Compound	Space group	Case	Functional	Remark	Result
K₂Li₂HfSe₄	C2/m	neutral V(Li), 27-atom supercell, elemental reference states	DFT (LDA)	doubtful: it includes the strain energy of another functional's geometry	formation energy 2.98 eV
InTeS2	R-3m	(10-10) surface, 6.5 Å film	hybrid DFT (HSE06)	-	vacuum work function 5.27 eV
MoAl₅	P6₃22	-	DFT (r2SCAN)	-	density of states within about 0.4 eV of the Fermi energy 0.190 states/eV per atom
BaCa₃Sb₂O	I4mm	-	DFT (PBEsol)	-	c33 47.77 GPa; c44 20.94 GPa; highest Gamma-point phonon wavenumber of the calculated cell 318.1 1/cm; Poisson's ratio ν_H in the Hill approximation 0.237; v_L (polycrystal) 4.128 km s⁻¹; polycrystalline transverse sound velocity 2.422 km s⁻¹
Ta10Nb3	P-1	(010) surface, 10.8 Å film	DFT (r2SCAN)	-	density of states within about 0.2 eV of the Fermi energy 1.208 states/eV per atom
Ag2In2Sn	P4/mbm	(101) surface, 9.1 Å film	DFT (r2SCAN)	doubtful	density of states within about 0.2 eV of the Fermi energy 0.360 states/eV per atom
In₂AlAs₃	P3̄m1	(101̄0) surface plane, film thickness 13.6 Å	DFT (LDA)	-	vacuum work function 4.54 eV
barium bismuthate (BaBiO₃)	R3	Sn(Bi) (site 2 of 2), 1 out of 8	hybrid DFT (HSE06)	-	computed width of the largest electronic gap close to E_F 1.303 eV; computed E_LUMO − E_HOMO 1.162 eV; total spin magnetic moment of the cell 1 μB; maximum site-projected spin moment 0.152 μB
Ba₂TiSnO₆	Amm2	Sr(Ba), 1 out of 6	hybrid DFT (HSE06)	-	computed width of the largest electronic gap close to E_F 3.908 eV; computed E_LUMO − E_HOMO 3.908 eV
MnFe₇	I4/mmm	(100) surface plane, film thickness 9.9 Å	DFT (PBEsol)	-	density of states within about 0.2 eV of the Fermi energy 1.131 states/eV per atom; spin polarization near the Fermi level 20.85 %; maximum site-projected spin moment 2.477 μB
Ca2HgI4	R-3m	neutral Ca vacancy, 28-atom cell	GW (G0W0@r²SCAN)	doubtful	computed width of the largest electronic gap close to E_F 2.957 eV
RbC	Pnma	neutral C vacancy (5-fold site), 32-atom cell, Rb-rich	PET-OMat-S+D3(BJ) (machine-learned potential)	-	formation energy 3.95 eV